Computed values

PBEsol ΔSCF on r²SCAN+rVV10 geometries predicts that a C atom (in C6H18N3Ti; bonded to 2 H, N and C; one of 2 alike) of the adsorbed product of the step N-Ti(NEtMe)3* + NH3 → N-Ti(NH2)(NEtMe)2* + HNEtMe (earlier: Ti(NEtMe)4 binds at N-H and loses NEtMe as HNEtMe) on TiN(111) with a full NH adlayer extending the nitrogen sublattice (adsorption density 1.08 nm⁻²) (remark: its lab check passed, but had no case like this; an idealized termination; the product may have lower forms; the hole is probably overscreened in this small cell) has a C 1s core-level binding energy (CLBE, Fermi-level reference, aligned to one measured peak) of 286.12 eV.
LAK on r²SCAN geometries gives an In atom (bonded to 5 O at 2.06 to 2.41 Å) in In2O3 in the amorphous state (defect-free, melt-quenched sample 6) (remark: such values missed their lab check, which had only other elements; a learned potential made the glass) a ¹¹⁵In nuclear quadrupole coupling constant (C_Q) of 227 MHz.
DD-PBE0 on HSE06 geometries gives Mo on C's site in C (Fd-3m) (charge 0, spin 1, about Td symmetry, nucleus: C with 4 C at 1.50 to 1.56 Å, 2.59 Å from the atom with the most spin, mean of 12 alike) a ¹³C Fermi contact term a of 21.1 MHz, an anisotropic ¹³C HFC A_aniso (A∥ = A_iso + 2A_aniso) of 1.64 MHz and a net spin within the atom's Voronoi cell of 0.025 electrons.
DFT-PBEsol gives the band of the antisymmetric Si-C stretch of CH3 bonded to Si (mixed with the rock of CH3 bonded to Si; 2 modes per cell) at the reacting site after the step O-H* + SiMe3(NMe2) → O-SiMe3* + HNMe2 on OH-terminated monoclinic HfO2(001) (7.6 bridging OH nm⁻²) (A_cell = 1.1 nm²) (remark: such values missed their lab check in r2SCAN+rVV10; the product may have lower forms) an intensity-weighted mean harmonic frequency of 659 1/cm.
BEEF-vdW on rev-vdW-DF2 geometries gives an ordered monolayer of the phosphonic acid C11H26NO3P (R-PO(OH)2 → RPO3H* + H*, R = 11-aminoundecyl, H* on a surface anion) on adsorbate-free GaN(10-10) (remark: this kind of calculation missed its lab check; at one density or more, protons moved, so the layer isn't quite the equation's product) a SAM packing density with the lowest energy per adsorbate (2.43 vs 3.04 vs 4.06) of 2.43 molecules/nm².
RPBE on r²SCAN geometries gives rhodium diffusing by the vacancy mechanism in cubic cobalt disilicide (CoSi2) (Fm-3m) (starting from Rh_Si + V_Si, lowest-energy pair with Rh moved to the Co site) (remark: the same calculation in r2SCAN missed its lab check; an upper bound; a lower path may be missing) an activation energy of diffusion at a fixed vacancy concentration of 1.21 eV.
r²SCAN ΔSCF predicts that an O atom (neighbours In at 2.06 Å (which has 5 O), In at 2.09 Å (5 O), In at 2.10 Å (6 O); 2.58 Å from the defect) at an O vacancy holding one H (charge -1; as H on metal; the missing O was bonded to 3 In; nearest metals In at 1.9 Å, In at 2.0 Å, In at 2.4 Å, In at 3.0 Å and Ga at 3.5 Å) in a-In–Ga–Zn–O with cation ratio In:Ga:Zn = 3:2:1 (remark: not checked against measurements; a learned potential made the glass; metals trap two of the electrons, and in HSE06 such forms are almost never as stable as charge +1; without the cell's charged background, about 0.2 eV higher per unit of positive charge) has a core-electron binding energy shift ΔCEBE of O 1s from the O mean in the defect-free film of -0.76 eV.
PBE0-D3(BJ) on r²SCAN+rVV10 geometries gives the reaction Al-N + H2S → Al-SH + H-N of one molecule with one Al-N bond in AlN in the amorphous state (at one 1.81 Å bond picked for a low transition state and for a low product, with the attacked Al bonded to 4 N, and the leaving N to 4 Al at angles of 86°, 109° and 126° to the bond) (remark: not checked against measurements; a learned potential made the glass; other bonds change too; the search is unsure in glasses with a metal) a pre-reaction complex (PRC) formation energy from the free gas molecule and the empty glass host of 0.78 eV.
PBEsol ΔSCF on r²SCAN geometries gives the nitrogen–germanium complex (N_O–Ge_Y) in cubic yttrium oxide (charge 0, on the Y site with 6 O at 2.25 to 2.33 Å, atom: Y with 5 O at 2.17 to 2.41 Å and 1 N at 2.44 Å, 2.4 Å from the defect) (remark: such values missed their lab check, which had only other elements) an Y 3d binding energy shift with respect to the corresponding site in the pristine bulk of -0.31 eV and an Y 3d core-level shift with respect to the site-averaged pristine bulk value of -0.33 eV.
r²SCAN+rVV10 gives the reaction 1/2 O2(g) → O(surface) on iridium (100) surface, bare before adsorption, with 20.4 × 10¹⁴ O atoms/cm² adsorbed (A = 1.18 nm² per surface cell) (remark: this method missed its lab check; a rebuilt layer, which a real surface needn't reach; r2SCAN+rVV10's magnetism here may be an artefact; this coverage is unstable against its neighbours, or a lower structure was missed) a mean differential reaction energy over the range from zero to this coverage of -1.42 eV and a mean differential reaction energy over the coverage step from 13.6 per nm² to this coverage of -0.71 eV.
DFT (r2SCAN) predicts that cubic platinum dialuminide (PtAl2) (Fm-3m) (fluorite structure, [111] tension at a constant hydrostatic pressure of 4 GPa, other stress components relaxed, stress and strain relative to the hydrostatic state) has a transverse strain perpendicular to the loading direction and to [1-10] at 1% tensile strain of -0.4 %, a transverse strain perpendicular to the loading direction and to [1-10] at 2.5% tensile strain of -0.9 %, a transverse strain perpendicular to the loading direction and to [1-10] at 5% tensile strain of -1.8 %, a transverse strain perpendicular to the loading direction and to [1-10] at 7.5% tensile strain of -2.7 %, a transverse strain perpendicular to the loading direction and to [1-10] at 10% tensile strain of -3.6 % and a transverse strain perpendicular to the loading direction and to [1-10] at 12.5% tensile strain of -4.5 %.
HSE06//r²SCAN+rVV10 gives the reaction O(surface) + F2(g) → 2 F(surface) + 1/2 O2(g) on initially clean TiO2-ended tetragonal SrTiO3(001) slab in which 0.8 O nm⁻² have each been replaced by 2 F (A = 1.21 nm² per surface cell) (remark: not checked against measurements) a mean differential reaction energy over the range from zero to this coverage of -5.66 eV.
B3LYP-D4/C-PCM gives the first intermediate in the aqueous cleavage of the Si-N bond of SiF2-NH in the ring SiF2NH(SiH2NH)3 (a cluster model of silicon nitride) by HF (3 further explicit waters, etchant at 1 mol/L, associative path; at this point: adduct) a d(Si–N) for the bond to the leaving group of 1.733 Å.
PW6B95-D3(BJ)//ωB97X-D3(BJ) gives an intermediate of the gas-phase ligand exchange Ru(acac)2(CO)2 + AlCl3 → Ru(acac)Cl(CO)2 + Al(acac)Cl2 (singlet, with both the old and the new bonds; acac: acetylacetonate) (remark: not checked against measurements) an enthalpy relative to the separated reactants at 298 K of -165.2 kJ/mol.
PBEsol on HSE06 geometries gives the vacancy–scandium complex (V_O–Sc_Zr) in monoclinic zirconia (charge 0, spin 1/2, on the O site with 3 Zr at a mean 2.09 Å, about C1 symmetry, nucleus: O with 3 Zr at 2.11 to 2.30 Å and 1 Sc at 2.22 Å, 4.44 Å from the atom with the most spin) an isotropic hyperfine interaction with the oxygen-17 nucleus of -5.51 MHz, a uniaxial hyperfine constant b of the oxygen-17 nucleus (A∥ = a + 2b) of -3.29 MHz, an oxygen-17 quadrupole coupling constant (QCC) of 0.84 MHz and a net spin within the atom's Voronoi cell of 0.051 electrons.
r²SCAN molecular dynamics gives one impact of a neutral 75 eV Ar atom on clean (0001)-oriented ruthenium surface (launched straight down at a 0 K slab, toward a spot 0.1 Å from the highest Ru atom, on a line 0.10 Å from a top Ru and 1.48 Å from another Ru 2.0 Å below the top) (remark: not checked against measurements; not converged with the k-mesh; one trajectory, not a mean) a N_broken, slab bonds still broken between remaining atoms after relaxing of 16 and a new-bond count of the slab between retained atoms, after relaxing of 10.
optB86b-vdW on r²SCAN geometries predicts that a Mn atom occupying a C lattice site in hafnium monocarbide (HfC) (Fm-3m) (remark: not checked against measurements) has a Mn impurity formation energy, referenced to bulk Mn and diamond of 6.46 eV.
DFT (r2SCAN) gives a Ga atom (bonded to 4 O; 2.31 Å from the defect) at interstitial H (charge -1; as H on metal; nearest metals In at 1.9 Å, In at 2.1 Å, Ga at 2.3 Å, Ga at 2.6 Å and In at 2.8 Å) in amorphous In-Ga-Zn oxide (In:Ga:Zn = 10:1:1) (remark: such values missed their lab check; a learned potential made the glass; usually not the lowest form at this charge) a nuclear quadrupole coupling constant C_Q of ⁷¹Ga of 14.6 MHz and an EFG asymmetry parameter η of 0.13.
DFT (r2SCAN) gives HfO2 in the antipolar Pbca structure with a cation-site Ce doping level of 12.5% (coherent with the (111) plane of the polar phase at 0% biaxial strain, in its own most stable orientation, one SQS supercell (Hf28Ce4O64)) (remark: not checked against measurements) a shortest pseudocubic lattice parameter of 5.079 Å, a middle pseudocubic lattice parameter of 5.124 Å and a maximum pseudocubic lattice parameter of 5.274 Å.
DFT (r2SCAN) gives interstitial oxygen near the interface of SiO2 on Si3N4 (5.8 Å into the amorphous SiO2 from interface 1, bonded to 1 O + 1 Si at charge 0, bonded to 2 Si at charge -2, Fermi level at the VBM of amorphous Si3N4, against O2 molecules) (remark: one site in one model; the defect moves or rebonds away from this site; its depth differs with its charge; not checked against measurements) a formation energy for a defect charge of -2 of 0.92 eV.
RPBE//rev-vdW-DF2 predicts that Zr(CH3O)(MeCp)(CH3) adsorbed on Si-terminated ZrSi2(021) (axes c < a < b) (remark: the same calculation in rev-vdW-DF2 missed its lab check) has a formation energy relative to Zr(s), CH4(g), H2O(g) and H2(g) of 6.58 eV.
ωB97M-V/SMD//B3LYP-D4 predicts that aqueous acid attack by H3O⁺ on cluster-modeled SiO2 (Si(OH)2F-OSi(OH)3) with hydrolytic Si-O bond rupture (extra explicit waters: 4, etchant: 1 M, mechanism: associative) (remark: this method missed its lab check; a structure keeps a stray imaginary mode; probably too high, as the hydronium must stay beside the bond) has an electronic energy of formation of the first intermediate (adduct) from the isolated reactants of -34.6 kJ/mol.
HSE06 ΔSCF on r²SCAN+rVV10 geometries predicts that a C atom (bonded to 3 C and Ru) of intact adsorbed Ru(EtCp)2 on bare β-Si3N4(0001) (coverage 0.67 per nm²) (remark: not checked against measurements; the surface is metastable, as it has a lower form; partly dissociated, with a bond stretched by over 18%; less sure, as electrons probably drifted into a level that the hole pulls down) has a core-level C 1s binding-energy shift (relative to C bonded to 3 C and Ru in gaseous Ru(EtCp)2) of 1.06 eV.
HSE06 on r²SCAN geometries predicts that an H atom (of a hydroxyl; nearest O at 0.998 and 1.68 Å; its O has In at 2.18 Å (which has 5 O), In at 2.20 Å (6 O), Zn at 2.38 Å (5 O)) at interstitial H (charge +1; as a hydroxyl; nearest metals Zn at 2.4 Å, Ga at 2.4 Å, In at 2.4 Å, In at 2.5 Å and Zn at 2.6 Å) in amorphous In-Ga-Zn oxide (In:Ga:Zn = 5:1:3) (remark: such values missed their lab check, which had only other elements; a learned potential made the glass) has a ²H quadrupole coupling C_Q (eQV_zz/h) of 0.193 MHz and an EFG asymmetry parameter η of 0.07.
hybrid DFT (HSE06) predicts that Zn-on-Al substitutional defect near the amorphous Al2O3/amorphous In3GaZn2O8 heterointerface (0.3 Å from interface 1 in a-Al2O3, coordinated by 4 O) (remark: one site in one model; this method missed its lab check) has an isotropic hyperfine coupling constant A_iso of the 17O nucleus with the most spin density, charge state 0 of -36.6 MHz.
optB88-vdW//rev-vdW-DF2 predicts that dissociation of adsorbed Si3H8 into SiH3SiHSiH3* and H* on the Ru/Si-terminated (110) surface of CsCl-type RuSi at a Cl precoverage of 7.2 nm⁻² (lateral cell area: 0.97 nm²) (remark: the same calculation in rev-vdW-DF2 missed its lab check on clean surfaces' barriers; the surface itself rearranges; the layer rearranges into a higher form than its reference, and a lower one may exist; it may split as it lands; the barrier may be too high, as the path starts above the reactants' lowest state) has an activation energy from the adsorbed reactant of 0.91 eV.
r²SCAN+rVV10 on r²SCAN geometries predicts that mode I cleavage on (111) in cubic gallium arsenide (GaAs) (F-43m) (interlayer spacing 2.46 Å at the cut, Ga termination on one face and As on the other) (remark: not checked against measurements) has a σ_max of the rigid traction–separation curve (estimated at the r²SCAN peak position) of 17.7 GPa.
DFT-PBEsol predicts that the band of the bend of OH bonded to Si (mixed with the Si-O stretch of OH bonded to Si; the lower in wavenumber of 2 such; 3 modes per cell) at the reacting site before the step O-MoOCl3* + H → O-MoOCl2* + HCl (earlier: MoOCl4 binds at O-H and loses Cl as HCl) on Q³ α-cristobalite SiO2(101) surface (4.9 SiOH nm⁻²) (A_cell = 1.6 nm²) (remark: not checked against measurements; rough, from few k-points) has an IR band intensity per simulation cell (sum over both field directions parallel to the surface) of 530 km/mol.
r²SCAN on HSE06 geometries gives the zirconium–lithium complex (Zr_Ga–Li_Ga) in beta-gallium oxide (charge +1, spin 1, on the Ga site with 4 O at a mean 1.84 Å and the Ga site with 6 O at a mean 2.00 Å, about C1 symmetry, nucleus: Zr with 6 O at 2.03 to 2.17 Å, part of the defect, 4.85 Å from the atom with the most spin) (remark: the isotropic part is numerically unsure by about 3 MHz; the isotropic part lacks core polarization; in a test radical the isotropic part was over 25% off the all-electron value) an a_iso(⁹¹Zr) of 0.01 MHz.
DFT (r2SCAN) predicts that Fe_Ga substitutional defect at a 30° Shockley partial with Ga core in cubic gallium antimonide (GaSb) (F-43m) (Burgers vector 1/6⟨112⟩, line along ⟨110⟩, glide plane (111), core structure: glide set, with its core atoms paired along the line, one defect per 17.3 Å of line) (remark: not checked against measurements; includes the potential of a charged line, which depends on the cell) has a charge transition level ε(0/-1) at the dislocation core, relative to the bulk VBM of 0.13 eV.
ωB97M-V/SMD//B3LYP-D4 predicts that the SiF3-N(SiH3)2 + H2O reaction in aqueous solution (Si–N cleavage, silicon nitride cluster model) (associative route in pure H₂O, 4 explicit waters in addition to the reactants) (remark: this method missed its lab check) has a G_rel of the reactant complex (RC) at 25 °C, with the infinitely separated reactants set to zero of 26.7 kJ/mol, a Gibbs free energy at 25 °C of adduct intermediate Int1 referenced to the infinitely separated reactants of 5.9 kJ/mol, a free energy of the hydrogen-transfer transition state TS2 with respect to the isolated reactants at 25 °C of 7.9 kJ/mol, a Gibbs energy ΔG of the 2nd intermediate (addition complex) relative to the infinitely separated reactants at 25 °C of 5.5 kJ/mol, a G(TS3, H transfer) − G(isolated reactants) at 25 °C of 31.8 kJ/mol and a Gibbs free energy change for forming the third intermediate (adduct) from the isolated reactants at 25 °C of 5.7 kJ/mol.
r²SCAN ΔSCF predicts that an O atom (neighbours Ga at 1.86 Å (which has 4 O), Ga at 1.87 Å (5 O), In at 2.17 Å (6 O); 2.9 Å from the defect) at an O vacancy holding one H (charge +1; as H on metal; the missing O was bonded to 1 In, 1 Ga and 1 Zn; nearest metals Zn at 1.8 Å, In at 2.0 Å, Ga at 2.5 Å, Ga at 3.3 Å and In at 3.7 Å) in a-InGaZnO4 obtained at a quenching rate of 3 K ps⁻¹ (remark: not checked against measurements; a learned potential made the glass; without the cell's charged background, about 0.2 eV higher per unit of positive charge) has a core-electron binding energy shift ΔCEBE of O 1s from the O mean in the defect-free film of -0.09 eV.